{"compound": "ZrSiC₂", "space_group": "R3m, rhombohedral", "method": "SevenNet-0 (machine-learned potential)", "Hill shear modulus [GPa]": 50.52, "modulus of elasticity (Hill average) [GPa]": 138.8, "single-crystal elastic constant C11 [GPa]": 285.0, "single-crystal elastic constant C12 [GPa]": 137.4, "single-crystal elastic constant C13 [GPa]": 120.6, "single-crystal elastic constant C33 [GPa]": 320.0}
{"compound": "AuCuBr6", "space_group": "R-3", "method": "SevenNet-l3i5 (machine-learned potential)", "remark": "without LO-TO splitting", "top zone-centre optical mode [cm⁻¹]": 174}
{"compound": "tetramanganese nitride (Mn₄N)", "space_group": "Pm3̄m, cubic", "system": "+1.5% biaxial strain in the (110) plane", "method": "MS1", "calculated band gap Eg [eV]": 0.00}
{"compound": "Zr₂TiS₅Se", "space_group": "Cm, monoclinic", "method": "vdW-DF-C09", "calculated minimum direct energy gap [eV]": 0.525}
{"compound": "MnAg₂SiSe₄", "space_group": "I4̄, tetragonal", "system": "on the lattice of Na2MnSiSe4", "method": "DFT (PBEsol)", "remark": "doubtful: it relaxed to a cell whose proportions differ from the given one's by over 8%", "calculated band gap Eg [eV]": 0.02}
{"compound": "Ga₈CuMnRh₆", "space_group": "I4/mmm, tetragonal", "method": "N12", "density of states within about 0.4 eV of the Fermi energy [states/eV per atom]": 0.428, "degree of spin polarisation around EF [%]": -2.68, "maximum spin magnetic moment on a single atom [μB]": 2.042}
{"compound": "InGa₃As₂Bi₂", "space_group": "Pmm2, orthorhombic", "system": "on the lattice of InGa3As2Sb2", "method": "DFT (r2SCAN)", "average nearest-neighbour interatomic distance [angstrom]": 2.548, "average distance from the Bi site to its 4 nearest neighbors [angstrom]": 2.694}
{"compound": "SmB₅C", "space_group": "P4mm, tetragonal", "system": "+1% biaxial strain in the (001) plane", "method": "DFT (PBEsol)", "lattice parameter a [angstrom]": 4.169, "cell parameter along the c axis [angstrom]": 3.890, "ρ [g/cm³]": 5.314, "average nearest-neighbour interatomic distance [angstrom]": 1.804, "shortest C–X distance (X in the first shell) [angstrom]": 1.539, "maximum first-shell bond length around carbon [angstrom]": 1.676}
{"compound": "FeCuBr₂I₂", "space_group": "P1, triclinic", "system": "+1% biaxial strain in the (001) plane", "method": "DFT (r2SCAN)", "remark": "doubtful", "effective mass of electrons [m_e]": 5.32}
{"compound": "SnSeO", "space_group": "P3m1", "method": "HSE06+D3(BJ)", "remark": "doubtful: it includes the strain energy of another functional's geometry", "ΔHf [eV/atom]": -0.80}
{"compound": "CdZnK₆H₁₀", "space_group": "I4̄2m, tetragonal", "system": "+2% biaxial strain in the (001) plane", "method": "HSE06@PBE", "calculated band gap Eg [eV]": 4.68}
{"compound": "Ruddlesden–Popper Ta₂SrK₂O₇", "method": "DFT (PBEsol)", "hole effective mass (harmonic mean over directions) [m_e]": 1.832}